Computed values

K3Tl3As2 [Cmmm]
functional: r²SCAN
ρ: 5.16 g cm⁻³
energy relative to competing phases: 125 meV/atom
cohesive energy (E_coh): 2.06 eV atom⁻¹
DOS(EF): 0.52 per eV per atom